Computed values

- cubic Pb2AlBiO6 (No. 225), at p = 4 GPa: HSE06@PBE theoretical minimum direct band gap 1.985 eV
- Li4SrP2 (R-3m): LDA theoretical minimum direct band gap 1.718 eV